DFT results

hexagonal NbWS4 [P-6m2], neutral V_W, 24 atoms per supercell, pure elements as reference by optB88-vdW (remark: doubtful: it includes the strain energy of another functional's geometry) → defect formation energy 5.92 eV
rhombohedral Mn2Co4GaSi [R-3m], neutral Mn_Si, 32 atoms per supercell, pure elements as reference by PET-OMat-S (machine-learned potential) → defect formation energy 1.76 eV
In4Te3 [R-3m], neutral O interstitial, 28-atom cell, In-rich by r2SCAN meta-GGA (remark: doubtful) → defect formation energy -2.11 eV
K2TaNbO6 [P4mm], neutral O vacancy (next to 1 Nb), 30-atom cell, from the pure elements by DFT (PBE) → defect formation energy 5.63 eV
WMoCSi [P3m1], neutral W vacancy, 36-atom cell, from the pure elements by MACE-MPA-0 (machine-learned potential) (remark: doubtful: it relaxed to a cell whose proportions differ from the given one's by over 8%) → defect formation energy 2.70 eV
BiSb3Te6, neutral Sb-on-Te antisite (site 2 of 6) in a sheet, 20-atom cell, from the pure elements by MACE-MPA-0 (machine-learned potential) → defect formation energy 0.59 eV
rhombohedral GeSi9 [R3m], neutral V_Si (site 1 of 9), Si-rich environment, 30 atoms per supercell by DFT-LDA → defect formation energy 3.50 eV
platinum(IV) selenide, neutral V_Pt in a sheet, Pt-rich environment, 36 atoms per supercell by PET-MAD-S 1.6 (machine-learned potential) → defect formation energy 3.69 eV
monoclinic WMoS2Se2 [Pm], neutral Mo_W (next to 4 S and 2 Se), 24 atoms per supercell, pure elements as reference by PBE+D3(BJ) → defect formation energy -0.26 eV
4H-SiC [P63mc], neutral C vacancy (site 2 of 2), 32-atom cell, Si-rich by SCAN (remark: doubtful: it includes the strain energy of another functional's geometry) → defect formation energy 3.98 eV
trigonal In2AlP3 [P3m1], neutral V_P (next to 4 In), 24 atoms per supercell, pure elements as reference by DFT (PBE) (remark: doubtful) → defect formation energy 2.35 eV
2H-SiGe, neutral V_Ge, Ge-rich environment, 48 atoms per supercell by PET-OMat-S (machine-learned potential) → defect formation energy 3.41 eV
MoAlB MAB phase, neutral V_Al, 30 atoms per supercell, pure elements as reference by DFT (PBEsol) → defect formation energy 1.52 eV
tetragonal NaCuO [I4/mmm], neutral Cu_i, 36 atoms per supercell, pure elements as reference by DFT (PBE) → defect formation energy 1.57 eV
hexagonal NaBeSb [P6_3/mmc], neutral V_Sb, referenced to the elemental phases, 24 atoms per supercell, biaxial ε∥ = -1.6% in (0001) by DFT-LDA (remark: doubtful: it includes the strain energy of another functional's geometry) → defect formation energy 4.16 eV
monoclinic Al4N3P [Pm], neutral V_Al (site 1 of 4), +1.5% biaxial strain in the (001) plane of the ordered structure, 32-atom supercell, referenced to the pure elements by PET-OMat-S (machine-learned potential) → defect formation energy 2.81 eV
orthorhombic H3AlS3 [P2_12_12_1], neutral V_S (site 1 of 3), 28 atoms per supercell, pure elements as reference by DFT (PBEsol) (remark: doubtful: it includes the strain energy of another functional's geometry) → defect formation energy 1.78 eV
monoclinic BaSrCd4P4 [C2/m], neutral V_Cd (site 1 of 2), 30 atoms per supercell, pure elements as reference by DFT (PBEsol) → defect formation energy 2.31 eV
orthorhombic Al5P2As3 [Imm2], neutral Al_As (site 2 of 2), 30 atoms per supercell, pure elements as reference by PBE+D3 (remark: doubtful: it includes the strain energy of another functional's geometry) → defect formation energy 3.87 eV
alpha-trisilicon tetranitride, neutral V_N (site 3 of 4), N-rich environment, 28 atoms per supercell by DFT (PBE) → defect formation energy 5.17 eV
tetragonal LiCu2P2 [I4/mmm], neutral Cu_Li, 25 atoms per supercell, pure elements as reference by vdW-DF-C09 (remark: doubtful: it includes the strain energy of another functional's geometry) → defect formation energy 2.32 eV
half-Heusler MgCuSn, neutral V_Sn, 24 atoms per supercell, pure elements as reference by DFT (PBEsol) (remark: doubtful) → defect formation energy 2.44 eV
tetragonal HfZrSi2O8 [I-4], neutral V_Si (site 1 of 2), 24 atoms per supercell, pure elements as reference by DFT (PBEsol) (remark: doubtful: it includes the strain energy of another functional's geometry) → defect formation energy 14.00 eV
Al2S3 [R-3c], neutral Al vacancy, 30-atom cell, S-rich by r2SCAN meta-GGA (remark: doubtful: it includes the strain energy of another functional's geometry) → defect formation energy 3.53 eV
tetragonal Ga2S2Te [I4_1md], neutral Li_i, 30 atoms per supercell, pure elements as reference by LAK (remark: doubtful: it includes the strain energy of another functional's geometry) → defect formation energy -0.11 eV
Zr2SiGeO8 [I-4], neutral O vacancy (next to 1 Si), 24-atom cell, from the pure elements by DFT (PBEsol) → defect formation energy 5.85 eV
trigonal InGaSb2 [P3m1], neutral Ga_i, 36 atoms per supercell, pure elements as reference by DFT (PBEsol) (remark: doubtful) → defect formation energy 0.75 eV
rhombohedral AlIn3SbAs3 [R3m], neutral Sb_Al, 32 atoms per supercell, pure elements as reference by PET-MAD-S 1.6 (machine-learned potential) → defect formation energy 2.08 eV
monoclinic Ge2BiSb3Te8 [Pm], neutral V_Sb (next to 3 Sb and 3 Te), 28 atoms per supercell, pure elements as reference by MS2 (remark: doubtful: it includes the strain energy of another functional's geometry) → defect formation energy 0.85 eV
Cd3S2Se [P3m1], neutral Cd-on-Se antisite, 24-atom cell, from the pure elements by DFT (PBE) (remark: doubtful: it includes the strain energy of another functional's geometry) → defect formation energy 3.65 eV
orthorhombic HfSn3O8 [Pmmm], neutral V_O (site 4 of 4), 24 atoms per supercell, pure elements as reference by DFT (PBEsol) (remark: doubtful: it includes the strain energy of another functional's geometry) → defect formation energy 3.75 eV
orthorhombic Sc3AlN4 [Pmmm], neutral Al_Sc (site 2 of 2), biaxially strained by +0.75% in the (100) plane ({110} in cubic notation), cell of 32 atoms, elemental reference states by DFT (PBEsol) → defect formation energy 2.28 eV